First-principles data

## YIrBi (P31m), Sc<sub>Y</sub> center, 1 in 9
r²SCAN+SOC results
remark: doubtful: it includes the strain energy of another functional's geometry
energy of substitution: 0.32 eV